First-principles data

| Crystal | Space group | Theory | Result |
|---|---|---|---|
| La17Al4Ge9N33 | F-43m | DFT-r2SCAN | Ge 4s orbital occupancy per atom 0.8; centre of gravity of the occupied Ge 4s states with respect to the top of the valence band -9.47 eV; Ge 4p orbital occupancy per atom 1.2; centre of gravity of the occupied Ge 4p states with respect to the top of the valence band -3.84 eV; N 2p orbital occupancy per atom 4.2; centre of gravity of the occupied N 2p states with respect to the top of the valence band -1.87 eV |
| C7H10FN3O3S | P-1 | r2SCAN+rVV10 | N 2p orbital occupancy per atom 4.2; centre of gravity of the occupied N 2p states with respect to the top of the valence band -5.23 eV; S 3p orbital occupancy per atom 1.5; centre of gravity of the occupied S 3p states with respect to the top of the valence band -6.89 eV; F 2p orbital occupancy per atom 5.3; centre of gravity of the occupied F 2p states with respect to the top of the valence band -5.58 eV |
| Li3Al2 | R-3m | DFT-r2SCAN | Al 3p orbital occupancy per atom 2.8; occupied Al 3p band center relative to the Fermi level -2.36 eV |
| C8H24Br2N4 | P2_1/c | r2SCAN+rVV10 | C 2p orbital occupancy per atom 3.0; centre of gravity of the occupied C 2p states with respect to the top of the valence band -4.96 eV; H 1s orbital occupancy per atom 0.7; centre of gravity of the occupied H 1s states with respect to the top of the valence band -5.60 eV; N 2p orbital occupancy per atom 3.9; centre of gravity of the occupied N 2p states with respect to the top of the valence band -5.92 eV |
| hcp cadmium metal | P6_3/mmc | DFT-r2SCAN | Cd 4d orbital occupancy per atom 10; occupied Cd 4d band center relative to the Fermi level -9.46 eV |
| Ti5CoGa4 | P4/mmm | DFT-r2SCAN | Ga 4p orbital occupancy per atom 2.4; occupied Ga 4p band center relative to the Fermi level -3.21 eV |
| La3In2 | P4/mbm | DFT-r2SCAN | La 5d orbital occupancy per atom 2.0; occupied La 5d band center relative to the Fermi level -1.05 eV; La 4f orbital occupancy per atom 0.1; occupied La 4f band center relative to the Fermi level -0.62 eV; In 5s orbital occupancy per atom 1.2; occupied In 5s band center relative to the Fermi level -5.16 eV |
| CsNi(SCN)3 | P2_1/c | DFT-r2SCAN | Cs 5p orbital occupancy per atom 6.0; centre of gravity of the occupied Cs 5p states with respect to the top of the valence band -7.50 eV; Ni 3d orbital occupancy per atom 8.3; centre of gravity of the occupied Ni 3d states with respect to the top of the valence band -1.95 eV; C 2p orbital occupancy per atom 2.1; centre of gravity of the occupied C 2p states with respect to the top of the valence band -4.39 eV |
| C30H28N2O14Zn3 | P-1 | r2SCAN+rVV10 | C 2p orbital occupancy per atom 2.7; centre of gravity of the occupied C 2p states with respect to the top of the valence band -5.39 eV; O 2p orbital occupancy per atom 4.8; centre of gravity of the occupied O 2p states with respect to the top of the valence band -4.04 eV |
| RbWBr6 | C2/c | r2SCAN+U+rVV10 | Rb 4p orbital occupancy per atom 6.0; centre of gravity of the occupied Rb 4p states with respect to the top of the valence band -9.79 eV; W 5d orbital occupancy per atom 4.3; Br 4p orbital occupancy per atom 5.3; centre of gravity of the occupied Br 4p states with respect to the top of the valence band -2.11 eV |
| CaPt4Zn8 | I4/mmm | DFT-r2SCAN | Pt 5d orbital occupancy per atom 9.3; occupied Pt 5d band center relative to the Fermi level -3.73 eV; Zn 3d orbital occupancy per atom 10; occupied Zn 3d band center relative to the Fermi level -7.59 eV |
| Sr2GaSnS5 | Cmc2_1 | DFT-r2SCAN | S 3p orbital occupancy per atom 4.9; occupied S 3p band center relative to the Fermi level -3.16 eV |